First-principles data

r²SCAN+rVV10, averaged at 300 K predicts that Li2SnF6 (P-31m) has an average effective mass of holes of 11.06 mₑ. PBEsol gives Si: silicon with 2 O added, structure 494a51 an energy relative to the starting structure of -0.69 eV. HSE06, with the vacuum from r²SCAN+rVV10 predicts that Be$_{9}$Te$_{6}$Se$_{2}$Br$_{2}$(001) surface (Pmm2) has a HSE06 depth of the valence band maximum below the vacuum level of 5.77 eV and a depth of the HSE06 conduction band minimum below the vacuum level of 3.24 eV. HSE06 predicts that MgSeO$_{3}$ (R$\bar{3}$) has a calculated direct gap E$_{g}$^dir of 5.90 eV. PBE barriers and bonds in kinetic Monte Carlo gives Ag/Ag(100) (ε = −2%, T = 210 K, F = 0.1 ML/s) a log10(island count per cm2) of 13.09 and an exposed seed fraction at a nominal coverage of 1 ML of 13.5 %. PBE gives CsTc$_{2}$P$_{2}$ (I4/mmm) an E$_{f}$ of -0.4 eV per atom. r2SCAN gives Nd$_{3}$Cu$_{4}$Si$_{4}$ (Immm) an atomic volume of 18 A^3/atom. r2SCAN predicts that OsRh6Ir4 (C2/m) has an E$_{f}$ of 0.0 eV per atom. r2SCAN predicts that LaY2Ni9 (R-3m) has a largest atomic magnetic moment of 0.30 Bohr magnetons, a spontaneous magnetization of 0.11 T, a modulus of the electron spin polarization P(E$_{F}$) of 39 % and an energy advantage of parallel spin alignment over the best alternative arrangement of 6 meV per magnetic atom. r2SCAN predicts that AcInSi(21$\bar{3}$1) surface (P$\bar{6}$m2) has an E$_{surf}$ of 0.7 J m⁻². r2SCAN predicts that LuYO$_{2}$Cl$_{2}$ (P4mm) has an atomic volume of 17 A^3/atom. r2SCAN gives Ca(H$_{2}$PO$_{2}$)$_{2}$ (C2/c) a ρ$_{calc}$ of 2.01 g/cc, a formation energy ΔE$_{cp}$ relative to the most competing phases of 43 meV per atom and a cohesive energy of the solid of 4.30 eV per atom. Measurements on Ca(H2PO2)2 (C2/c) find a density of 2.02 g/cm³ (monoclinic).